PBEsol run on Ba2Ca2ZnCu (Pm), on the lattice of Ba2Ca2ZnCd finished: ⟨d_NN⟩ = 3.025 Å, average nearest-neighbor distance at the 2-coordinate Cu site = 2.556 Å
r2SCAN run on Ti5Rh4Pt (#123), on the lattice of Ti5Co4Pt finished: ⟨d_NN⟩ = 2.607 Å, average Rh-site bond length (first coordination sphere) = 2.696 Å
PBEsol run on UHg2 (#191), +3.6% biaxial strain in the (0001) plane, other dimensions held finished: ⟨d_NN⟩ = 2.957 Å, smallest first-neighbour distance of uranium = 2.957 Å, first-shell U bond distance (max.) = 3.369 Å
r2SCAN+rVV10 run on Ni2Se3 (#166), on the lattice of Pd2Se3 finished: ⟨d_NN⟩ = 2.421 Å, average nearest-neighbor distance at the 6-coordinate Ni site = 2.447 Å
r2SCAN run on VZr5C6 (#12), on the lattice of HfZr5C6 finished: ⟨d_NN⟩ = 2.307 Å, average nearest-neighbor distance at the 6-coordinate V site = 2.279 Å
rVV10 run on PS (#12), on the lattice of AsS finished: ⟨d_NN⟩ = 2.247 Å, average nearest-neighbor distance at the 3-coordinate P site = 2.255 Å
r2SCAN run on PtNi2CuTi4 (#99), on the lattice of PtNi2CuAl4 finished: ⟨d_NN⟩ = 2.524 Å, average Ti-site bond length (first coordination sphere) = 2.705 Å
r2SCAN run on ruthenium(III) oxide (#12), on the lattice of V2O3 finished: ⟨d_NN⟩ = 1.918 Å, average nearest-neighbor distance at the 6-coordinate Ru site = 2.016 Å
PBEsol run on Rb2NaFeBr6 (#71), spins 120° spiral finished: ⟨d_NN⟩ = 2.808 Å
r2SCAN+D3(BJ) run on Ti2Sn3S5Se5 (#8), +4.5% biaxial strain in the (001) plane, other dimensions held finished: ⟨d_NN⟩ = 2.562 Å, smallest first-neighbour distance of titanium = 2.336 Å, first-shell Ti bond distance (max.) = 2.814 Å
r2SCAN run on Ir6NiRu (#65), +2.4% biaxial strain in the (001) plane, other dimensions held finished: ⟨d_NN⟩ = 2.685 Å, smallest first-neighbour distance of ruthenium = 2.690 Å, first-shell Ru bond distance (max.) = 2.759 Å
r2SCAN run on Cd4Hf3SnO12 (#2), +3% uniaxial strain along [001], other dimensions held finished: ⟨d_NN⟩ = 2.127 Å, smallest first-neighbour distance of oxygen = 2.066 Å, first-shell O bond distance (max.) = 2.422 Å
HSE06 run on KAlTe2 (#84), +3% biaxial strain in the (001) plane, other dimensions held finished: ⟨d_NN⟩ = 2.853 Å, smallest first-neighbour distance of potassium = 3.538 Å, first-shell K bond distance (max.) = 4.374 Å
r2SCAN run on Ga5N4P (#119), on the lattice of Al5N4P finished: ⟨d_NN⟩ = 1.960 Å, average Ga-site bond length (first coordination sphere) = 1.934 Å
PBEsol run on Ta4IrRhCo2 (Amm2), on the lattice of Zr4IrRhCo2 finished: ⟨d_NN⟩ = 2.698 Å, average Ta-site bond length (first coordination sphere) = 2.884 Å
r2SCAN run on Cu4P3S4 (P-1), on the lattice of Cu4P3Se4 finished: ⟨d_NN⟩ = 2.165 Å, average S-site bond length (first coordination sphere) = 2.383 Å
HSE06 run on double perovskite NaLa2TaO6, +3% shear strain between [010] and [001] finished: ⟨d_NN⟩ = 2.096 Å, smallest first-neighbour distance of oxygen = 1.973 Å, first-shell O bond distance (max.) = 2.001 Å
r2SCAN run on ZrCoGe (#62), +1% biaxial strain in the (001) plane, other dimensions held finished: ⟨d_NN⟩ = 2.515 Å, smallest first-neighbour distance of zirconium = 2.736 Å, first-shell Zr bond distance (max.) = 3.517 Å
r2SCAN run on Hf3Pd2Al3 (#189), -3% uniaxial strain along [1-100], other dimensions held finished: ⟨d_NN⟩ = 2.714 Å, smallest first-neighbour distance of hafnium = 2.698 Å, first-shell Hf bond distance (max.) = 3.321 Å
HSE06 run on wakefieldite (yttrium orthovanadate), +2% biaxial strain in the (100) plane, other dimensions held finished: ⟨d_NN⟩ = 1.809 Å, smallest first-neighbour distance of vanadium = 1.706 Å, first-shell V bond distance (max.) = 1.711 Å
PBEsol run on Fe3Ni5 (#123), on the lattice of Pt3Ni5 finished: ⟨d_NN⟩ = 2.550 Å, average nearest-neighbor distance at the 12-coordinate Fe site = 2.590 Å
r2SCAN run on Ti2Ru7 (#69), +1.5% uniaxial strain along [001], other dimensions held finished: ⟨d_NN⟩ = 2.518 Å, smallest first-neighbour distance of titanium = 2.763 Å, first-shell Ti bond distance (max.) = 3.243 Å
r2SCAN run on Sr2IrPt (#160), on the lattice of Sr2IrNi finished: ⟨d_NN⟩ = 2.793 Å, average nearest-neighbor distance at the 3-coordinate Pt site = 2.415 Å
r2SCAN run on ScHfCoNi (F-43m), +2.25% shear strain between [001] and [110] finished: ⟨d_NN⟩ = 2.684 Å, smallest first-neighbour distance of scandium = 2.684 Å, first-shell Sc bond distance (max.) = 2.743 Å
r2SCAN run on LuAgSi (#189), +2.25% shear strain between [1-100] and [11-20] finished: ⟨d_NN⟩ = 2.714 Å, smallest first-neighbour distance of silver = 2.608 Å, first-shell Ag bond distance (max.) = 3.280 Å
r2SCAN+D3(BJ) run on C4H4GaI3N2 (#2), -3.6% biaxial strain in the (010) plane, other dimensions held finished: ⟨d_NN⟩ = 1.492 Å, smallest first-neighbour distance of carbon = 1.081 Å, first-shell C bond distance (max.) = 1.082 Å
r2SCAN+D3(BJ) run on 1T-titanium diselenide (#164), +1.5% uniaxial strain along [1-100], other dimensions held finished: ⟨d_NN⟩ = 2.549 Å, smallest first-neighbour distance of selenium = 2.549 Å, first-shell Se bond distance (max.) = 2.561 Å
r2SCAN run on Y4H11F (Cm), on the lattice of La4H11F finished: ⟨d_NN⟩ = 2.297 Å, average nearest-neighbor distance at the 11-coordinate Y site = 2.489 Å
r2SCAN run on Sr2MgPd4Sb3 (#115), +3.6% biaxial strain in the (100) plane, other dimensions held finished: ⟨d_NN⟩ = 2.873 Å, smallest first-neighbour distance of palladium = 2.719 Å, first-shell Pd bond distance (max.) = 2.779 Å
r2SCAN run on AuCuIn2Pb4 (P3m1), on the lattice of AuCuIn2Sn4 finished: ⟨d_NN⟩ = 2.830 Å, average Pb-site bond length (first coordination sphere) = 2.925 Å
r2SCAN run on Sn4Ge10SiC (#1), -2.25% biaxial strain in the (001) plane, other dimensions held finished: ⟨d_NN⟩ = 2.323 Å, smallest first-neighbour distance of carbon = 2.020 Å, first-shell C bond distance (max.) = 2.241 Å
r2SCAN run on Pd6In (#148), on the lattice of Au6In finished: ⟨d_NN⟩ = 2.819 Å, average nearest-neighbor distance at the 14-coordinate Pd site = 3.064 Å